{"compound": "Pd2GaAl2", "space_group": "P-3m1", "method": "GGA-PBE", "average volume per atom [Å³/atom]": 16}
{"compound": "CeCd(PO4)2", "space_group": "No. 119", "method": "r²SCAN+rVV10", "magnetic moment [Bohr magnetons per atom]": 0.0}
{"compound": "cotunnite-type SnCl2", "space_group": "Pnma", "method": "r²SCAN+rVV10", "magnetic moment [Bohr magnetons per atom]": 0.0}
{"compound": "LiAuS2 (lithium gold sulfide)", "space_group": "No. 8", "method": "GGA-PBE", "calculated Eg (direct) [eV]": 0.93}